Calculated properties

| Crystal | Case | Method | Remark | net Bader charge of the adsorbate [e] | Adsorbate-induced work function change [eV] |
|---|---|---|---|---|---|
| SiF4 adsorbed on bare RuAl(110) | coverage 1.00 per nm², intact | r2SCAN+rVV10 | partly dissociated, with a bond stretched by over 18%; at best metastable, as a reacted form is lower in r2SCAN+rVV10 | -1.04 | 0.68 |